r²SCAN run on Z phase (CrNbN), (001)-oriented surface, outermost layer N, subsurface Nb finished: work function = 2.7 eV
r²SCAN run on tetragonal NbBe12 (I4/mmm), (100)-oriented surface, outermost layer NbBe4, subsurface Be finished: work function = 5.0 eV
r²SCAN run on monoclinic Zr4Co3Rh (Pm), (001)-oriented surface, outermost layer half a layer of Co, subsurface Zr finished: work function = 3.7 eV
r²SCAN run on MgTiZn2 (P4/mmm), (001) surface, ending in 2 Zn over MgTi finished: work function = 4.1 eV
r²SCAN run on YMg2 Laves phase, (10-11)-oriented surface, outermost layer Y, subsurface YMg finished: work function = 3.2 eV
r²SCAN run on post-perovskite CaRhO3, (011)-oriented surface, outermost layer 2 O, subsurface O finished: work function = 5.3 eV
r²SCAN run on tetragonal Y5Mg4Al (P4/mmm), (101)-oriented surface, outermost layer YMg, subsurface YMg and YAl finished: work function = 3.2 eV
r²SCAN run on C15 YRh2, (111)-oriented surface, outermost layer Rh, subsurface Y finished: work function = 3.2 eV
r²SCAN run on monoclinic BaMg3Ge2 (C2/m), (001)-oriented surface, outermost layer half a layer of Mg, subsurface Ba finished: work function = 2.5 eV
r²SCAN run on cubic Ti6AuGa (Pm-3), (100)-oriented surface, outermost layer Ti2Ga, subsurface Ti finished: work function = 4.1 eV
r²SCAN run on SrCu2Ga (R-3m), (10-11) surface, ending in Ga over Cu finished: work function = 4.2 eV
r²SCAN run on hP16-WB3 (P63/mmc), (10-10)-oriented surface, outermost layer WB4, subsurface W2B4 finished: work function = 5.8 eV
r²SCAN run on kappa-Hf9Mo4Si, (10-10)-oriented surface, outermost layer half a layer of Hf, subsurface 2 Hf and Si finished: work function = 3.6 eV
r²SCAN+rVV10 run on Ag3BiTe4 (C2/m), (110) surface, ending in half a plane of Ag over 2 Te finished: work function = 5.1 eV
r²SCAN run on tetragonal YNi6Si6 (P-4b2), (001)-oriented surface, outermost layer 2 Si, subsurface 2 Ni finished: work function = 5.0 eV
r²SCAN run on hexagonal Al7C3N3 (P63mc), (0001)-oriented surface, outermost layer Al, subsurface C finished: work function = 3.8 eV